Computed values

With RPBE on r2SCAN geometries, we obtain for the point defect Ir<sub>Zr</sub> in orthorhombic ZrSi<sub>2</sub> [Cmcm, orthorhombic] (remark: not checked against measurements) an Ir impurity formation energy, referenced to bulk Ir and bulk Zr of 2.32 eV.
With ωB97X-D3(BJ), we obtain for gaseous AsH(NEtMe)2⁺ (doublet, cation of: bis(ethylmethylamino)arsine) an As–H distance (center to ligand) of 1.521 Å, a shortest center-to-ligand As-N distance of 1.763 Å, a maximum centre-to-ligand As–N distance of 1.957 Å, a min ∠H-As-N of 88 deg, a widest angle at arsenic between As–H and As–N bonds of 100 deg and a N–As–N angle of 103 deg.
Calculations on the reaction Co(acac)3* → Co(CH3C(O)CHC(CH2)O)(acac)2* + H* on Si-terminated CoSi2(111) precovered with 16.1 Si per nm² (1.49 nm² cell, acac: acetylacetonate) with rev-vdW-DF2 (remark: this method missed its lab check on clean surfaces' barriers; it binds differently on the clean surface) yield a ΔΔE_TS (covered − clean, each vs. gas phase) of 0.32 eV.
With RPBE on rescaled r2SCAN geometries, we obtain for a freestanding (100) thin film (t = 1.28 nm) of orthorhombic NiSi [Pnma, orthorhombic] (conduction along [010] at 300 K, slab of 20 atomic layers cleaved to leave Si 0.87 Å above the underlying Ni plane on each face, ordered array of 5.4 F adatoms per nm² on the upper face) (remark: not checked against measurements) a width-normalised Sharvin conductance G<sub>Sh</sub>/W of 8.71 G₀/nm, a ballistic conductance per unit area of 0.519 ×10¹⁵ S/m², a specific ballistic conductance (G/A) divided by its bulk value of 0.922, a conductivity relative to bulk at the same constant relaxation time of 0.553 and a ballistic conductance normalised by that of the bare film for the same transport direction of 1.01.
Calculations on the reaction C2H5* + H* → C2H6(g) (recombinative desorption) at two top atoms that face each other across a trough (Al-C2H5 and As-H) on otherwise uncovered (110) surface of AlAs (1.36 nm² supercell) with r2SCAN+rVV10 (remark: this method missed its lab check on barriers) yield an E<sub>a</sub> of 0.93 eV and a reverse barrier height with respect to the products in their adsorbed state of 1.64 eV.
Calculations on the point defect Cl<sub>i</sub> in cubic Ag [Fm-3m, cubic] (Cl<sub>2</sub> partial pressure of 1 bar, provided no compound precipitates) with r2SCAN+rVV10 on rescaled r2SCAN geometries (remark: not checked against measurements) yield a log10 of the equilibrium concentration of dissolved Cl in atoms per host atom at 100 °C of -32.3, a log10 of the equilibrium concentration of dissolved Cl in atoms per host atom at 400 °C of -19.9 and a log10 of the equilibrium concentration of dissolved Cl in atoms per host atom at 800 °C of -14.1.
With optB88-vdW//rev-vdW-DF2, we obtain for SiH* on Rh(100) (remark: the same calculation in rev-vdW-DF2 missed its lab check) an energy of formation from SiH<sub>4</sub>(g) and H<sub>2</sub>(g) of -2.40 eV.
Calculations on an O vacancy holding one H in amorphous In-Ge oxide (In:Ge = 5:1) with HSE06 (relaxed in HSE06) (remark: a learned potential made the glass; not checked against measurements; the RPA puts such levels lower in energy; some of its traps are shallow in r2SCAN, and may ionise in a larger cell) yield a SD of the (+1/-1) CTL over sites of 0.37 eV and a SD of the (+1/-1) CTL over sites, with any downhill hop taken in both charge states of 0.33 eV.
With ωB97M-V/SMD//B3LYP-D4 with 12 explicit outer waters and a learned potential's vibrations, we obtain for the aqueous conversion of [Cd(C6H5O7)(OH)(H2O)2]²⁻ (octahedral, singlet, ligand bound by 1 alcohol OH and 2 carboxyl O, protonated at coordinated alcohol O) to [Cd(C6H5O7)(OH)(H2O)3]²⁻ (octahedral, singlet, ligand bound by 1 alcohol OH and 1 carboxyl O, protonated at coordinated alcohol O) (balanced by liquid water; ligand, in any protonation state: citrate) (remark: not checked against measurements; unsure by about 10 kJ/mol) a standard Gibbs free energy change at 25 °C of 22.0 kJ mol⁻¹.
Calculations on a polar Pca2_1 HfO<sub>2</sub>(001) slab between the (110) faces of two chromium electrodes shorted together (8 cation layers in the film, Cr (bcc, Im-3m) strained to the film's in-plane lattice, sharp-interface monodomain model, P defined with respect to cubic fluorite) with spin-polarized r2SCAN+rVV10 on geometries relaxed without spin (remark: the same calculation in HSE06 missed its lab check; the electrode is strained by up to 5.4%; sensitive to spin) yield a Schottky barrier for electrons Φ<sub>Bn</sub> (P away from the contact) of 1.57 eV, an electron injection barrier at the electrode to which the polarization points of 1.67 eV, a p-type SBH (polarization away from the interface) of 3.40 eV and an E<sub>F</sub> − E<sub>V</sub> at the interface that the polarisation points towards of 3.30 eV.
Calculations on the silyl-transfer reaction Ga(CH<sub>3</sub>)<sub>3</sub> + Si<sub>2</sub>Cl<sub>6</sub> → Ga(SiCl<sub>3</sub>)(CH<sub>3</sub>)<sub>2</sub> + SiCl<sub>3</sub>CH<sub>3</sub> in the gas phase with PBE0-D3(BJ)//ωB97X-D3(BJ) (remark: not checked against measurements) yield a singlet TS enthalpy relative to isolated reactants (T = 298 K) of 96.6 kJ mol⁻¹.
With r2SCAN, we obtain for an In atom (bonded to 6 O; 2.60 Å from the defect) at interstitial H (charge +1; as a hydroxyl; nearest metals In at 2.4 Å, In at 2.6 Å, Ga at 3.0 Å, In at 3.1 Å and In at 3.3 Å) in amorphous InGaZnO_x (In/Ga/Zn molar ratio 3/2/1) (remark: such values missed their lab check, which had only other elements; a learned potential made the glass) a quadrupole coupling constant C_Q of ¹¹⁵In of -170 MHz and an asymmetry parameter η of the electric field gradient tensor of 0.43.